{"formula": "MoP", "sg": "P-6m2, #187", "case": "[11-20]–[0001] shear strain: +1.2%", "xc": "hybrid DFT (HSE06)", "density of electronic states g(E) within roughly 0.2 eV on either side of the Fermi level [states/eV per atom]": 0.289, "⟨vF⟩ [10⁵ m/s]": 7.852, "elastic strain energy [meV per atom]": 1.221, "τ [GPa]": 2.314}
{"formula": "MnFe2PdNi2", "sg": "P4mm, #99", "xc": "PBEsol+SOC", "density of electronic states g(E) within roughly 0.2 eV on either side of the Fermi level [states/eV per atom]": 0.848, "maximum local spin moment [Bohr magnetons]": 3.515, "highest atom-resolved orbital moment mL in absolute value [Bohr magnetons]": 0.067}
{"formula": "MoSn4C5", "sg": "P3m1, #156", "xc": "DFT-PBEsol", "density of electronic states g(E) within roughly 0.2 eV on either side of the Fermi level [states/eV per atom]": 0.276}
{"formula": "WC", "sg": "P6_3/mmc, #194", "xc": "DFT (r2SCAN)", "density of electronic states g(E) within roughly 0.2 eV on either side of the Fermi level [states/eV per atom]": 0.276, "⟨vF⟩ [10⁵ m/s]": 3.670, "E − E(P4/nmm) [meV per atom]": -220.2}